formula & case & functional & remark & result \\
\hline
amorphous InGaZnO4 of low density (4.75 g/cm³) & Ga atom (bonded to 4 O; 3.43 Å from the defect) at interstitial H (charge -1; as H on metal; nearest metals Ga at 1.5 Å, In at 3.0 Å, Ga at 3.2 Å, Ga at 3.4 Å and Ga at 3.5 Å) & LAK on r²SCAN geometries & such values missed their lab check; a learned potential made the glass; usually not the lowest form at this charge & C_Q (e²qQ/h) of ⁷¹Ga -15.8 MHz \\
amorphous multicomponent oxide with In, Ga and Zn cations in a mole ratio of 1:3:2 & Ga atom (bonded to 4 O; to 5 O without the defect; 3.94 Å from the defect) at interstitial H (charge -1; as a hydroxyl; nearest metals Ga at 2.3 Å, Zn at 2.5 Å, Ga at 2.8 Å, Zn at 2.8 Å and Ga at 2.9 Å) & LAK on r²SCAN geometries & such values missed their lab check; a learned potential made the glass; metals trap two of the electrons, and in HSE06 such forms are almost never as stable as charge +1 & C_Q (e²qQ/h) of ⁷¹Ga -27.1 MHz \\
amorphous ternary oxide containing indium and gallium in a mole ratio of 1 to 1 & Ga atom (bonded to 5 O; 4.00 Å from the defect) at interstitial H (charge -1; as a hydroxyl; nearest metals Ga at 2.5 Å, In at 2.7 Å, Ga at 2.8 Å, In at 3.1 Å and Ga at 3.3 Å) & HSE06 on r²SCAN geometries & such values missed their lab check; a learned potential made the glass; it may ionize in a larger cell; metals trap two of the electrons, and in HSE06 such forms are almost never as stable as charge +1; includes a lasting rearrangement of the glass & C_Q (e²qQ/h) of ⁷¹Ga -8.7 MHz \\
amorphous ternary oxide containing gallium and zinc in a mole ratio of 2 to 1 & Ga atom (bonded to 5 O at 1.83 to 2.17 Å), defect-free, quenched sample 2 & HSE06 on r²SCAN geometries & such values missed their lab check; a learned potential made the glass & C_Q (e²qQ/h) of ⁷¹Ga -21.3 MHz \\
amorphous In-Ga-Zn oxide (In:Ga:Zn = 3:1:2) & Ga atom (neighbours O at 1.82, 1.85 and 1.88 Å; H at 1.59 Å; nearest metal Ga at 2.93 Å; 1.59 Å from the defect) at an O vacancy holding one H (charge +1; as H on metal; the missing O was bonded to 1 In, 1 Ga and 2 Zn; nearest metals Ga at 1.7 Å, In at 2.2 Å, Zn at 2.9 Å, Zn at 3.0 Å and Zn at 3.0 Å) & r2SCAN & such values missed their lab check; a learned potential made the glass; includes a lasting rearrangement of the glass & C_Q (e²qQ/h) of ⁷¹Ga 13.9 MHz; EFG asymmetry parameter η 0.39 \\
amorphous multicomponent oxide with In, Ga and Zn cations in a mole ratio of 5:1:6 & Ga atom (neighbours O at 1.81, 1.82 and 1.84 Å; H at 1.67 Å; nearest metal In at 3.12 Å; 1.66 Å from the defect) at an O vacancy holding two H (charge +2; as one H on metal and a hydroxyl; the missing O was bonded to 2 In and 1 Ga; nearest metals Ga at 1.7 Å, In at 2.1 Å, Zn at 3.2 Å, In at 3.3 Å and Zn at 3.4 Å) & LAK on r²SCAN geometries & such values missed their lab check; a learned potential made the glass & C_Q (e²qQ/h) of ⁷¹Ga 16.5 MHz; EFG asymmetry parameter η 0.65 \\
amorphous In-Ga oxide (In:Ga = 1:2) & Ga atom (bonded to 5 O; 3.24 Å from the defect) at an O vacancy holding two H (charge 0; as two H on metals; the missing O was bonded to 1 In and 2 Ga; nearest metals Ga at 1.9 Å, In at 2.4 Å, In at 3.1 Å, Ga at 3.3 Å and Ga at 3.4 Å) & r2SCAN & such values missed their lab check; a learned potential made the glass; includes a lasting rearrangement of the glass & C_Q (e²qQ/h) of ⁷¹Ga -10.0 MHz; EFG asymmetry parameter η 0.49 \\
amorphous multicomponent oxide with In, Ga and Zn cations in a mole ratio of 1:2:1 & Ga atom (bonded to 4 O at 1.82 to 1.89 Å) (the lower in coupling of 2 such), defect-free, quenched sample 2 & r²SCAN with semicore states & such values missed their lab check; a learned potential made the glass & C_Q (e²qQ/h) of ⁷¹Ga -14.1 MHz \\
amorphous multicomponent oxide with In, Ga and Zn cations in a mole ratio of 3:1:1 & Ga atom (bonded to 4 O at 1.79 to 1.87 Å), defect-free, quenched sample 4 & r2SCAN & such values missed their lab check; a learned potential made the glass & C_Q (e²qQ/h) of ⁷¹Ga -17.8 MHz; EFG asymmetry parameter η 0.73 \\
amorphous ternary oxide containing gallium and zinc in a mole ratio of 5 to 1 & Ga atom (neighbours O at 1.84, 1.84 and 1.85 Å; H at 1.57 Å; nearest metal Ga at 3.08 Å; 1.57 Å from the defect) at interstitial H (charge -1; as H on metal; nearest metals Ga at 1.6 Å, Ga at 2.1 Å, Ga at 3.0 Å, Ga at 3.1 Å and Zn at 3.3 Å) & HSE06 on r²SCAN geometries & such values missed their lab check; a learned potential made the glass; usually not the lowest form at this charge; includes a lasting rearrangement of the glass & C_Q (e²qQ/h) of ⁷¹Ga -13.4 MHz; EFG asymmetry parameter η 0.83 \\
amorphous multicomponent oxide with In, Ga and Zn cations in a mole ratio of 1:1:4 & Ga atom (bonded to 4 O at 1.82 to 1.88 Å), defect-free, quenched sample 1 & LAK on r²SCAN geometries & such values missed their lab check; a learned potential made the glass & C_Q (e²qQ/h) of ⁷¹Ga 15.8 MHz \\
amorphous multicomponent oxide with In, Ga and Zn cations in a mole ratio of 2:2:1 & Ga atom (bonded to 4 O; 3.39 Å from the defect) at interstitial H (charge -1; as H on metal; nearest metals In at 1.7 Å, In at 3.1 Å, In at 3.2 Å, Ga at 3.4 Å and Ga at 3.5 Å) & HSE06 on r²SCAN geometries & such values missed their lab check; a learned potential made the glass; usually not the lowest form at this charge; includes a lasting rearrangement of the glass; the sign means little, as η is near 1 & C_Q (e²qQ/h) of ⁷¹Ga 18.9 MHz \\